Calculated properties

We ran r2SCAN+rVV10 on one He atom in amorphous GeSe2 (at one cell's bottleneck, centred 2.31 Å from the nearest atom of the undisturbed glass, closest contact He to Se 2.67 Å, at the transition state) (remark: a learned potential made the glass) and found that its atoms-in-molecules (AIM) charge on helium is -0.04 e, its maximum atomic displacement of the glass is 0.36 angstrom and its energy cost of deforming the glass is 0.13 eV. When He migration by the interstitial mechanism in Ta2N (space group P-31m) (at the highest saddle for diffusion within the (001) plane, He next to 3 Ta and 1 N) is calculated with DFT-r2SCAN, the partial charge on helium from Bader analysis is -0.20 e and the volume of the He atom's Bader basin is 3.8 Å³. When He interstitial migration in AuAl₂ intermetallic (space group Fm3̄m) (kick-out of Al by He, highest saddle point for 3D diffusion, He coordinated by 1 Al and 1 Au, host Al atoms displaced from their lattice sites) is calculated with DFT-r2SCAN, the partial charge on helium from Bader analysis is -0.12 e and the volume of the He atom's Bader basin is 5.8 Å³. When one He atom in vitreous GeSe (lowest-energy interstitial site of one cell, centre 2.96 Å from the nearest pristine host atom, shortest contact with the host He···Se 3.08 Å, static configuration) is calculated with r2SCAN+rVV10 (remark: a learned potential made the glass), the atoms-in-molecules (AIM) charge on helium is -0.03 e, the maximum atomic displacement of the glass is 0.20 angstrom and the energy cost of deforming the glass is 0.02 eV. We ran DFT-r2SCAN on interstitial He in Mo3Si (space group Pm-3n) (another low site, He next to 3 Mo and 1 Si, 1.66 Å from the nearest ideal Si site) and found that its partial charge on helium from Bader analysis is -0.18 e and its volume of the He atom's Bader basin is 3.4 Å³.